DFT results

crystal; symmetry; system; theory; remark; result; experiment
Zr2Mn3Si; Ama2; -; DFT (PBE); -; largest spin moment on one atom 1.330 μB; -
CdSn2CuO4; Pmm2; at 6 GPa; PBE+D3(BJ); -; density of states within about 0.2 eV of the Fermi level 0.491 states/eV per atom; -
Na2ZrMoO6; R3; -; DFT (PBEsol); without LO-TO splitting; highest zone-center phonon frequency 883 cm⁻¹; -
Ta3GeSn2; P3m1; -; r2SCAN meta-GGA; -; density of states within about 0.2 eV of the Fermi level 0.639 states/eV per atom; -
AuCuSn2; Pmma; +1.5% uniaxial strain along [010]; DFT (PBE); -; "longest distance from Au to its first shell of neighbours 2.951 Å; mean transverse strain -0.570 %"; -
IrNiGeSi; Pmc2_1; -1.5% uniaxial strain along [010]; r2SCAN meta-GGA; -; density of states within about 0.2 eV of the Fermi level 0.300 states/eV per atom; -
ScIn2N3; Cmc2_1; +1% uniaxial strain along [001], other dimensions held; DFT (PBEsol); -; "energy relative to the unstrained cell 0.823 meV/atom; uniaxial stress, positive in tension 1.694 GPa"; -
Ba2SnTiO6; P4/mmm; +1% uniaxial strain along [100]; PET-OMat-S (machine-learned potential); -; "energy relative to the unstrained cell 0.889 meV/atom; uniaxial stress, positive in tension 2.022 GPa"; -
B2 NiAl; -; +2% uniaxial strain along [110]; DFT (PBE); -; calculated band gap 0.00 eV; unstrained NiAl (CsCl structure, Pm-3m): band gap 0 eV (metallic, no gap)
ZnCl2; R-3m; -; GW (G₀W₀@PBE); -; calculated band gap 6.27 eV; -
ScCu4In3O8; C2/m; -0.8% biaxial strain in the (001) plane; MACE-MPA-0 (machine-learned potential); -; "energy relative to the unstrained cell 1.101 meV/atom; mean in-plane stress, positive in tension -1.574 GPa"; -
CdBr2; -; nanosheet, on the lattice of CdCl2; DFT (PBE); -; "mean distance to the nearest neighbour 2.793 Å; height between the outermost atoms 3.301 Å; mean distance from the Br site to its 3 nearest neighbours 2.793 Å"; -